Computed values

orthorhombic Al5Sb3Se3 in Pmm2
functional: GGA-PBEsol
remark: doubtful
static k value: 11.1

monoclinic Mg2CdZnSe4 in Cm, ε_biax = +1.6% in the (001) plane, all other strains zero
functional: DD-r2SCANH
calculated minimum direct band gap: 3.130 eV

TbY2AuZn2 in P-3m1
functional: GGA-PBEsol
enthalpy of formation: -0.51 eV atom⁻¹

trigonal Sc3InAl2N6 in P-3m1
functional: r²SCAN
elastic tensor component C13: 97.28 GPa
elastic tensor component C33: 476.0 GPa
elastic tensor component C44: 123.2 GPa
Poisson's ratio (Hill): 0.245
longitudinal acoustic velocity (polycrystalline average): 8.963 km s⁻¹
polycrystalline shear wave velocity: 5.205 km s⁻¹